a-InGaZnO<sub>4</sub> at a low density of 5.24 g/cm³, In atom (neighbours O at 2.06, 2.15 and 2.21 Å; nearest metal In at 3.29 Å; 2.86 Å from the defect) with the most spin in its sphere at an O vacancy holding one H (charge 0; as H on metal; the missing O was bonded to 2 In and 1 Ga; nearest metals Ga at 1.9 Å, In at 2.3 Å, In at 2.4 Å, In at 2.9 Å and Ga at 3.2 Å) by HSE06 on r2SCAN geometries (remark: a learned potential made the glass; this form is never the stable one in HSE06) => net s spin on the atom (in its PAW sphere) 0.241 electrons, net p spin on the atom (in its PAW sphere) 0.046 electrons, net d spin on the atom (in its PAW sphere) 0.008 electrons